First-principles data

Ru4Al3Ge in Pmmm
functional: PET-OMat-S (machine-learned potential)
remark: without LO-TO splitting
top optical phonon: 338 cm⁻¹

zinc aluminum selenide in I-42m, under biaxial strain of -1% in the (110) plane
functional: HSE06
remark: without LO-TO splitting
top optical phonon: 416 cm⁻¹

Pb<sub>3</sub>MgSeTe<sub>3</sub> in Amm2
functional: r²SCAN
remark: without LO-TO splitting
top optical phonon: 200 cm⁻¹

CaNi<sub>2</sub>Sn<sub>2</sub>O<sub>7</sub> in I4/mmm
functional: PBEsol
remark: not the ground state; without LO-TO splitting
top optical phonon: 824 cm⁻¹